First-principles data

Task: estimate the LAK + a wind-force scattering model result for the jump of one solute In atom into a neighboring Cu vacancy in Cu [#225] (2.53 Å jump with fractional vector 0, 0.5, 0.5) (remark: the same calculation in r2SCAN missed its lab check).
Answer: wind effective valence times resistivity, K, with the current parallel to the atomic jump (negative sign for a wind force along the electron flow) -121 micro-ohm cm

Task: estimate the LAK + a wind-force scattering model result for the jump of one solute Pd atom into a neighboring Au vacancy in Au [#225] (2.92 Å jump with fractional vector 0, 0.5, 0.5) (remark: the same calculation in r2SCAN missed its lab check).
Answer: wind effective valence times resistivity, K, with the current parallel to the atomic jump (negative sign for a wind force along the electron flow) -55 micro-ohm cm

Q: What does PBEsol + a wind-force scattering model give for the jump of one solute Mo atom into a neighboring W vacancy in W [#229] (2.74 Å jump with fractional vector 0.5, 0.5, 0.5) (remark: the same calculation in r2SCAN missed its lab check; the calculated sign isn't robust; its sign is often wrong in transition metals)?
A: The wind effective valence times resistivity, K, with the current parallel to the atomic jump (negative sign for a wind force along the electron flow) is 23 micro-ohm cm.

Q: What does PBEsol + a wind-force scattering model give for the jump of one host Y atom into a neighboring Y vacancy in YSi [Cmcm] (3.69 Å jump with fractional vector -0.5, -0.22, -0.5) (remark: the same calculation in r2SCAN missed its lab check; its sign is often wrong in transition metals)?
A: The wind effective valence times resistivity, K, with the current parallel to the atomic jump (negative sign for a wind force along the electron flow) is -173 micro-ohm cm.

Task: estimate the LAK + a wind-force scattering model result for the jump of one host Mo atom into a neighboring Mo vacancy in Mo5Si3 [#140] (2.86 Å jump with fractional vector 0, 0.15, -0.5, from the 16k Mo site to an equivalent one) (remark: the same calculation in r2SCAN missed its lab check; its sign is often wrong in transition metals).
Answer: wind effective valence times resistivity, K, with the current parallel to the atomic jump (negative sign for a wind force along the electron flow) -245 micro-ohm cm

Task: estimate the r²SCAN + a wind-force scattering model result for the jump of one solute Ga atom into a neighboring Ru vacancy in Ru [P63/mmc] (2.7 Å jump with fractional vector 1, 1, 0) (remark: this method missed its lab check; its sign is often wrong in transition metals).
Answer: wind effective valence times resistivity, K, with the current parallel to the atomic jump (negative sign for a wind force along the electron flow) 62 micro-ohm cm

Task: estimate the RPBE + a wind-force scattering model result for the jump of one solute Cu atom into a neighboring Ta vacancy in Ta [#229] (2.86 Å jump with fractional vector 0.5, 0.5, 0.5) (remark: the same calculation in r2SCAN missed its lab check; its sign is often wrong in transition metals).
Answer: wind effective valence times resistivity, K, with the current parallel to the atomic jump (negative sign for a wind force along the electron flow) 55 micro-ohm cm

Q: What does LAK + a wind-force scattering model give for the jump of one solute Ta atom into a neighboring Al vacancy in Al [#225] (2.83 Å jump with fractional vector 0, 0.5, 0.5) (remark: the same calculation in r2SCAN missed its lab check)?
A: The wind effective valence times resistivity, K, with the current parallel to the atomic jump (negative sign for a wind force along the electron flow) is -1111 micro-ohm cm.

Task: estimate the r²SCAN + a wind-force scattering model result for the jump of one host Ir atom into a neighboring Ir vacancy in IrSi [#62] (2.83 Å jump with fractional vector -0.5, 0, 0.09) (remark: this method missed its lab check; the crystal distorts easily, so it may depend on the cell; may depend on the cell's size; another atom leaves its site on the way; its sign is often wrong in transition metals).
Answer: wind effective valence times resistivity, K, with the current parallel to the atomic jump (negative sign for a wind force along the electron flow) -316 micro-ohm cm

Task: estimate the LAK + a wind-force scattering model result for the jump of one host Y atom into a neighboring Y vacancy in Al2Y [#227] (3.4 Å jump with fractional vector -0.25, 0.25, 0.25) (remark: the same calculation in r2SCAN missed its lab check; its sign is often wrong in transition metals).
Answer: wind effective valence times resistivity, K, with the current parallel to the atomic jump (negative sign for a wind force along the electron flow) -339 micro-ohm cm

Q: What does PBEsol + a wind-force scattering model give for the jump of one host Si atom into a neighboring Si vacancy in ZrSi [#63] (3.76 Å jump with fractional vector 0, 0, -1) (remark: the same calculation in r2SCAN missed its lab check; its sign is often wrong in transition metals)?
A: The wind effective valence times resistivity, K, with the current parallel to the atomic jump (negative sign for a wind force along the electron flow) is 192 micro-ohm cm.

Q: What does r²SCAN + a wind-force scattering model give for the jump of one host Al atom into a neighboring Al vacancy in CuAl2 [#140] (2.7 Å jump with fractional vector -0.32, -0.32, 0) (remark: this method missed its lab check)?
A: The wind effective valence times resistivity, K, with the current parallel to the atomic jump (negative sign for a wind force along the electron flow) is -54 micro-ohm cm.

Task: estimate the r²SCAN + a wind-force scattering model result for the jump of one solute Al atom into a neighboring Ag vacancy in Ag [#225] (2.9 Å jump with fractional vector 0, 0.5, 0.5) (remark: this method missed its lab check).
Answer: wind effective valence times resistivity, K, with the current parallel to the atomic jump (negative sign for a wind force along the electron flow) -279 micro-ohm cm

Task: estimate the PBEsol + a wind-force scattering model result for the jump of one solute Ti atom into a neighboring Mo vacancy in Mo [#229] (2.73 Å jump with fractional vector 0.5, 0.5, 0.5) (remark: the same calculation in r2SCAN missed its lab check; its sign is often wrong in transition metals).
Answer: wind effective valence times resistivity, K, with the current parallel to the atomic jump (negative sign for a wind force along the electron flow) 66 micro-ohm cm

Q: What does r²SCAN + a wind-force scattering model give for the jump of one solute Pt atom into a neighboring Rh vacancy in Rh [Fm-3m] (2.69 Å jump with fractional vector 0, 0.5, 0.5) (remark: this method missed its lab check; the calculated sign isn't robust; its sign is often wrong in transition metals)?
A: The wind effective valence times resistivity, K, with the current parallel to the atomic jump (negative sign for a wind force along the electron flow) is -19 micro-ohm cm.

Task: estimate the RPBE + a wind-force scattering model result for the jump of one host Zr atom into a neighboring Zr vacancy in Zr3Al [Pm-3m] (3.1 Å jump with fractional vector 0.5, 0, 0.5) (remark: the same calculation in r2SCAN missed its lab check; its sign is often wrong in transition metals).
Answer: wind effective valence times resistivity, K, with the current parallel to the atomic jump (negative sign for a wind force along the electron flow) 186 micro-ohm cm